Computed values

Compound  Space group  System  Functional  Remark  Result
pristine GaN (101̄0) facet  -  C atom (in C3H7O; bonded to H, O and 2 C) of reacted iPrOH (split into C3H7O (on Ga) and H (on N)), 1.01 nm⁻² coverage  HSE06 ΔSCF on r²SCAN+rVV10 geometries  its lab check passed, but had no case like this; other products may be lower  EB(C 1s) (adsorbate-free surface E_vac = 0, calibrated to one experimental line) 290.55 eV
amorphous ternary oxide containing indium and gallium in a mole ratio of 1 to 2  -  Ga atom (neighbours O at 1.85, 1.94, 2.05 and 2.05 Å; H at 1.72 Å; nearest metal Ga at 2.96 Å; 1.72 Å from the defect) at an O vacancy holding one H (charge +1; as H on metal; the missing O was bonded to 1 In and 2 Ga; nearest metals Ga at 1.9 Å, In at 2.3 Å, Ga at 2.5 Å, Ga at 2.8 Å and Ga at 3.5 Å)  r²SCAN ΔSCF  not checked against measurements; a learned potential made the glass; without the cell's charged background, about 0.2 eV higher per unit of positive charge  gallium 2p core-level binding energy minus its mean value in the film without defects 0.24 eV
diamond (C)  -  Hf at a substitutional site (Hf_{C}), charge -1, spin 1/2, about D2d symmetry, nucleus: C with 4 C at 1.49 to 1.57 Å, 2.6 Å from the atom with the most spin, mean of 8 alike  PBEsol on HSE06 geometries  -  ¹³C Fermi contact term a 60.0 MHz; dipolar part of the ¹³C hyperfine interaction, (A∥ − A_iso)/2 0.68 MHz; site spin magnetisation (Voronoi-cell integration) 0.015 electrons
polar orthorhombic HfO₂  Pca2₁  defect pair of a Ta substitutional on Hf and a La substitutional on Hf (Ta_{Hf}–La_{Hf}), charge +1, spin 1/2, about C1 symmetry, nucleus: Hf with 7 O at 2.03 to 2.28 Å, 4.0 Å from the atom with the most spin  r²SCAN on HSE06 geometries  a lower, rearranged state exists; the electron may be partly the host's own  site spin magnetisation (Voronoi-cell integration) 0.006 electrons
alpha-quartz GeO₂  P3₁21  Y substitutional on Ge (Y_{Ge}), N↑ − N↓ equivalent to 2 μB at q = +1 and 1 μB at q = 0  r2SCAN  it has rearranged away from the named sites; the same atoms are lower as another defect; the spin is unsure; the carrier changes its orbital on the way; from an extrapolated curve; such barriers missed their lab check, and real ones can be far lower  electron capture barrier from Marcus theory (initial charge state +1) 1.29 eV; hole capture barrier Eb (classical, CCD, initial charge state q = 0) 0.20 eV; Eb (Marcus), hole capture, q = 0 0.17 eV
TiAlN₂  I4₁/amd  C trapped at a vacancy of Ti, C bonded to 1 N atoms, one Al shifted from its own site to the Ti sublattice, host N off-site  r2SCAN  -  closest C-N contact 1.38 Å; distance from C to the nearest ideal N lattice site (vacant) 0.70 Å; off-centre distance of C from the nearest Al vacancy site 4.3 Å
amorphous Ga-Zn oxide (Ga:Zn = 1:5)  -  O atom (bonded to 1 Ga and 3 Zn; 3.19 Å from the defect) at an O vacancy (charge 0; the missing O was bonded to 1 Ga and 3 Zn; nearest metals Zn at 1.4 Å, Zn at 1.8 Å, Zn at 1.9 Å, Ga at 3.0 Å and Zn at 3.4 Å)  LAK on r²SCAN geometries  such values missed their lab check; a learned potential made the glass; includes a lasting rearrangement of the glass  C_Q(¹⁷O) 1.97 MHz
amorphous ternary oxide containing indium and gallium in a mole ratio of 1 to 5  -  O atom (bonded to 3 Ga; 2.75 Å from the defect) (the lower in coupling of 2 such) at an O vacancy with one H 3.2 Å away (charge -1; as H on metal; the missing O was bonded to 3 Ga; the metals nearest to the vacant site are Ga at 1.6 Å, In at 1.8 Å, Ga at 2.1 Å, Ga at 3.1 Å and Ga at 3.4 Å)  HSE06 on r²SCAN geometries  such values missed their lab check; a learned potential made the glass; metals trap two of the electrons, and in HSE06 such forms are almost never as stable as charge +1  C_Q(¹⁷O) 4.96 MHz